Eu2Ga4PdRh (space group Amm2) by DFT-r2SCAN => closest Rh–Ga contact distance 2.56 Å, closest Pd–Ga contact distance 2.58 Å, closest Eu–Rh contact distance 2.90 Å, closest Eu–Pd contact distance 2.94 Å
In3ScY12 (space group P4/mmm) by DFT-r2SCAN => Y–Y nearest-neighbor distance 3.44 Å, closest Y–In contact distance 3.45 Å, closest Y–Sc contact distance 3.45 Å